Q: What does DFT-PBEsol give for MnCoNi₁₀ (C2/m)?
A: The energy of mixing from MnNi5 and CoNi5 in the Cmmm structure is -1.952 meV/atom, the Poisson's ratio (Hill average) is 0.286, the longitudinal speed of sound in a polycrystal is 6.369 km/s, the transverse speed of sound in a polycrystal is 3.486 km/s and the elastic Debye temperature is 528.0 K.